DFT results

H2PO4⁻-induced rupture of the Si–O linkage of SiF3-OH in aqueous medium, associative attack at 1 molar etchant, with 3 more water molecules included explicitly by ωB97M-V/SMD//B3LYP-D4 (remark: this method missed its lab check) => free energy of the pre-reaction complex with respect to the isolated reactants at 25 °C 5.0 kJ mol⁻¹, ΔG of TS1 for Si-O bond formation at 25 °C with respect to the separate reactants 9.9 kJ mol⁻¹, Gibbs free energy of the first intermediate (adduct) relative to the separated reactants at 25 °C -19.9 kJ mol⁻¹, relative Gibbs energy of the adduct INT2 (25 °C, separated reactants as zero) 7.4 kJ mol⁻¹, G(TS3, Si-O breaking) − ΣG(isolated reactants) at 25 °C 23.8 kJ mol⁻¹, relative free energy of the product complex (PC) at 25 °C, with the sum of the isolated reactants set to zero 17.9 kJ mol⁻¹
rutile SnO2, N_O–Zn_Sn complex, charge -2, spin 1/2, about C2v symmetry, nucleus: Sn with 5 O at 2.07 to 2.10 Å and 1 N at 2.08 Å, 2.08 Å from the atom with the most spin, mean of 2 alike by r2SCAN on HSE06 geometries (remark: the isotropic part lacks core polarization) => isotropic ¹¹⁹Sn hyperfine coupling constant A_iso 563 MHz, axial component b of the tin-119 hyperfine tensor (A∥ = A_iso + 2b) 11.3 MHz
AlH(CH3)2I* → AlH(CH3)I* + CH3* on the Al/Cu-terminated η2-CuAl(001) surface, indexed with b < c < a by r2SCAN+rVV10//rev-vdW-DF2 (remark: this method puts whole depositions too far uphill) => ΔE_rxn (species adsorbed separately) -0.46 eV
W at the Σ9 (221)[1-10] symmetric tilt grain boundary in fcc Ir, number of solute atoms per unit GB area = 1.13 nm⁻² by RPBE (remark: the same calculation in r2SCAN missed its lab check) => segregation energy at the most favorable segregation site, referenced to the lowest-energy bulk Ir site (negative means segregation is favorable) -0.19 eV
hydroxylated α-cristobalite SiO2(101) (single silanols, 4.9 OH/nm²), gain peak (mostly the O-H stretch of weakly hydrogen-bonded OH bonded to Si) in the infrared difference spectrum (after less before, reacting groups only, field normal to the surface, 20 cm-1 line width) of the step Al-O-H* + HfCl4 → Al-O-HfCl3* + HCl (earlier: AlMe3 monomer binds at O-H and loses Me as CH4, then H2O replaces the grafted group's Me with OH, releasing CH4 (twice)), cell area 1.6 nm² by r2SCAN+rVV10 (remark: such values missed their lab check in r2SCAN+rVV10; the product may have lower forms) => harmonic vibrational wavenumber ν̃ 3760 cm⁻¹
diamond (C), B_C–S_C complex, charge +1, atom: S with 3 C at 1.70 Å and 1 B at 1.72 Å, part of the defect by r2SCAN ΔSCF (remark: such values missed their lab check, which had only other elements; one k-point can split like atoms by about 0.3 eV) => S 2p core-level binding energy shift relative to substitutional S on the C site in charge state +2 -1.82 eV, initial-state term of ΔE_B(S 2p) (reference: S on the C site, defect charge +2) -1.95 eV, S 2p XPS shift due to final-state effects (referenced to sulfur substituting for carbon in the +2 charge state) 0.13 eV
orthorhombic cobalt silicide Co2Si (space group Pnma), randomly distributed Co vacancies, 9% of Co sites or 6.2 defects per 100 total sites, initial magnetic moments parallel by DFT-PBEsol (remark: any ferromagnetism of this host is weak, and may not be real) => mean absolute value of the on-site magnetic moments m_i 0.10 μ_B, largest absolute magnetic moment on any atom 0.51 μ_B
monolayer boron phosphide on a polar monolayer of α-In2Se3-type Ga2Se3, 2×2 on √3×√3 cells, rotated by 30°, the polar layer strained to fit, the polar layer's dipole away from boron phosphide, which lies on its sixfold side by HSE06 on r2SCAN+rVV10 geometries (remark: not checked against measurements) => calculated band gap 1.03 eV